Computed values

HfNbV4 (F-43m)
functional: hybrid DFT (HSE06)
formation energy: 0.01 eV per atom

Mg4ZnAl (I422)
functional: SCAN
formation energy: -0.05 eV per atom

Y6Al5InO18 (Cm)
functional: DFT (r2SCAN)
formation energy: -3.44 eV per atom

CsAgCdSe2 (Cmme)
functional: r²SCAN+D3(BJ)-ATM
remark: doubtful: it includes the strain energy of another functional's geometry
formation energy: -0.84 eV per atom